First-principles data

With DFT (r2SCAN), we obtain for Sc2MgAu4Al (R-3m) a spectral reflectance R(λ) at 450 nm of 40 %, a spectral reflectance R(λ) at 550 nm of 51 %, a spectral reflectance R(λ) at 633 nm of 65 % and a spectral reflectance R(λ) at 650 nm of 68 %.
Calculations on Ti$_{2}$CuIn (P4/mmm) with DFT (r2SCAN) yield a ⟨q$_{Bader}$⟩(Ti) of 1.04 e, a ⟨q$_{Bader}$⟩(Cu) of -1.26 e and a ⟨q$_{Bader}$⟩(In) of -0.82 e.
Calculations on Tl$_{2}$InAt$_{3}$ (Immm) with r2SCAN+rVV10 yield an occupation n_5p per In atom of 1.0, a band center ε_5p − E$_{VBM}$ of occupied In states of -3.37 eV, an occupation n_6p per At atom of 5.1 and a band center ε_6p − E$_{VBM}$ of occupied At states of -2.21 eV.
Calculations on ScZr$_{2}$NbO (P4/mmm) with DFT (r2SCAN) yield a reflectance dip wavelength of 450 nm and a dip reflectance of 52 %.
Calculations on CsCl-type ZrCu with DFT (r2SCAN) yield a formation energy per atom of -0.12 eV per atom.
With DFT (r2SCAN), we obtain for Ni2Pt9In (P4/mmm) a magnetic moment per atom of 0.00 μB/atom.
With DFT (r2SCAN), we obtain for the 99Ru Mössbauer spectrum of LaNiRu (Imma) a chemical isomer shift of Ru relative to ruthenium metal of 0.10 mm/s, a signed quadrupole coupling constant (QCC) of Ru of -0.62 mm/s, a V$_{zz}$(Ru) of -7.95 ×10²¹ V/m² and a (V$_{xx}$ − V$_{yy}$)/V$_{zz}$ at the Ru site of 0.69.
With DFT (r2SCAN), we obtain for Rh2ZnB2 (#139) a stiffness coefficient c$_{11}$ of 336 GPa, a stiffness coefficient c$_{12}$ of 143 GPa, a stiffness coefficient c$_{13}$ of 162 GPa, a stiffness coefficient c$_{33}$ of 320 GPa, a stiffness coefficient c$_{44}$ of 130 GPa and a stiffness coefficient c$_{66}$ of 89.2 GPa.
With r2SCAN+rVV10, we obtain for InBr$_{2}$F (Immm) a formation energy relative to the convex hull of 8 meV atom⁻¹, a cohesion energy of 3.23 eV per atom and a density ρ of 4.81 g/cm^3.
With DFT (r2SCAN), we obtain for AgAl$_{2}$O(BO$_{3}$)$_{2}$ (C2) an electron effective mass m* of 7.10 m0.
Calculations on Cu$_{2}$GaSnTe$_{4}$ (I$\bar{4}$2m) with r2SCAN+rVV10 yield a density of states at the Fermi level with spin-orbit coupling of 0.33 per eV per atom.
Calculations on NbMoCo6 (Pmm2) with DFT (r2SCAN) yield an occupation n_4d per Nb atom of 4.5, an E$_{F}$-referenced center of mass of the occupied Nb 4d partial DOS of -2.99 eV, an occupation n_4d per Mo atom of 5.5, an E$_{F}$-referenced center of mass of the occupied Mo 4d partial DOS of -3.05 eV, an occupation n_3d per Co atom of 7.7 and an E$_{F}$-referenced center of mass of the occupied Co 3d partial DOS of -2.60 eV.
Calculations on Sr$_{2}$PdZn$_{3}$Sn$_{4}$ (P$\bar{4}$m2) with DFT (r2SCAN) yield a V$_{zz}$(Sr) of -1.58 ×10²¹ V/m², a (V$_{xx}$ − V$_{yy}$)/V$_{zz}$ at the Sr site of 0.53, a magnitude of the Sr quadrupole coupling constant of 11.7 MHz, a frequency of the uppermost Sr NQR line of 1.90 MHz, a V$_{zz}$(Pd) of -0.89 ×10²¹ V/m² and a (V$_{xx}$ − V$_{yy}$)/V$_{zz}$ at the Pd site of 0.00.
With r2SCAN+rVV10, we obtain for FrAgPS3 (C2/m) an occupation n_4d per Ag atom of 9.8, a band center ε_4d − E$_{VBM}$ of occupied Ag states of -3.24 eV, an occupation n_3p per P atom of 2.9, an occupation n_3p per S atom of 4.7 and a band center ε_3p − E$_{VBM}$ of occupied S states of -2.15 eV.
With DFT (r2SCAN), we obtain for BaPb$_{2}$TeO$_{6}$ (P2$_{1}$/c) a V$_{zz}$(Te) of 6.86 ×10²¹ V/m² and a (V$_{xx}$ − V$_{yy}$)/V$_{zz}$ at the Te site of 0.54.
With r2SCAN+rVV10, we obtain for YbSc$_{2}$Bi (Cmcm) a mean Bader basin volume V$_{Bader}$ of Yb of 19.7 Å3, a mean Bader basin volume V$_{Bader}$ of Sc of 19.5 Å3 and a mean Bader basin volume V$_{Bader}$ of Bi of 45.3 Å3.